H2 Hf1 Te1 (space group R3m), at 300 K; r²SCAN; third-order force as a percentage of the second-order force for classical thermal displacements: 15; four-phonon scattering as a percentage of all scattering of heat-carrying phonons: 9; off-diagonal contribution to lattice thermal conductivity in percent: 2
Mg2 O6 Sn1 V1 (space group P1), at 300 K; r2SCAN+U; third-order force as a percentage of the second-order force for classical thermal displacements: 15; four-phonon scattering as a percentage of all scattering of heat-carrying phonons: 3; off-diagonal contribution to lattice thermal conductivity in percent: 4
Co1 Ge1 Te3 (space group R-3), at 300 K; r2SCAN+rVV10; third-order force as a percentage of the second-order force for classical thermal displacements: 16; four-phonon scattering as a percentage of all scattering of heat-carrying phonons: 8; off-diagonal contribution to lattice thermal conductivity in percent: 1
ZrSeS (space group P21/m), at 600 K; r2SCAN+rVV10; third-order force as a percentage of the second-order force for classical thermal displacements: 25; four-phonon scattering as a percentage of all scattering of heat-carrying phonons: 14; off-diagonal contribution to lattice thermal conductivity in percent: 5
Ag2MnAlTe4 (space group I-4), at 300 K; r2SCAN+rVV10; third-order force as a percentage of the second-order force for classical thermal displacements: 25; four-phonon scattering as a percentage of all scattering of heat-carrying phonons: 28; off-diagonal contribution to lattice thermal conductivity in percent: 4
As1 Ge1 In1 S1 (space group P3m1), at 300 K; r2SCAN+rVV10; third-order force as a percentage of the second-order force for classical thermal displacements: 17; four-phonon scattering as a percentage of all scattering of heat-carrying phonons: 11; off-diagonal contribution to lattice thermal conductivity in percent: 0.00
CsNdHgSe3 (space group Cmcm), at 300 K; r2SCAN+rVV10; third-order force as a percentage of the second-order force for classical thermal displacements: 23; four-phonon scattering as a percentage of all scattering of heat-carrying phonons: 15; off-diagonal contribution to lattice thermal conductivity in percent: 10
Al2 As4 Ca3 (space group Pnnm), at 300 K; r²SCAN; third-order force as a percentage of the second-order force for classical thermal displacements: 18; four-phonon scattering as a percentage of all scattering of heat-carrying phonons: 10; off-diagonal contribution to lattice thermal conductivity in percent: 5
Mn1 O6 Sb1 Sr2 (space group I4/m), at 600 K; r2SCAN+U; third-order force as a percentage of the second-order force for classical thermal displacements: 21; four-phonon scattering as a percentage of all scattering of heat-carrying phonons: 18; off-diagonal contribution to lattice thermal conductivity in percent: 24
MgIn4SnS8 (space group R3m), at 300 K; r²SCAN; third-order force as a percentage of the second-order force for classical thermal displacements: 22; four-phonon scattering as a percentage of all scattering of heat-carrying phonons: 9; off-diagonal contribution to lattice thermal conductivity in percent: 10
B2 Cr1 In1 O6 (space group R-3), at 300 K; r2SCAN+U; third-order force as a percentage of the second-order force for classical thermal displacements: 12; four-phonon scattering as a percentage of all scattering of heat-carrying phonons: 3; off-diagonal contribution to lattice thermal conductivity in percent: 1
cubic AgIn5S8, at 600 K; r²SCAN; third-order force as a percentage of the second-order force for classical thermal displacements: 28; four-phonon scattering as a percentage of all scattering of heat-carrying phonons: 16; off-diagonal contribution to lattice thermal conductivity in percent: 23